First-principles data

- Ag2CuTaTe4 (space group P-42m): DFT-PBEsol static k value 9
- Rb2PbZnF6 (space group Fm-3m): DFT (r2SCAN) static k value 14
- ordered In0.6Ga0.4P0.4Sb0.6 (space group C2): r2SCAN+D3(BJ) (remark: doubtful) static k value 15
- LaLuY2O6 (space group Pm), uniaxially strained by +1% along [100]: DFT-PBEsol static k value 21
- YAsO3 (space group R3m): DFT-PBEsol static k value 7
- K3SeO4H (space group P-43m): SG4 static k value 6
- CsRbNaAlH6 (space group F-43m), -0.5% biaxial strain in the (001) plane: DFT-PBEsol static k value 9
- vacancy-ordered double perovskite Rb2TiCl6 (space group Fm-3m): DFT (r2SCAN) static k value 7
- ordered In0.2Ga0.8P (space group I-4m2): DFT-PBEsol static k value 13
- Rb2PdS2 (space group Immm): DFT-PBEsol static k value 9
- BaCa2Se2S (space group Imm2): DFT-PBEsol static k value 19
- ScInAu2O6 (space group P2/m): DFT (r2SCAN) (remark: doubtful) static k value 15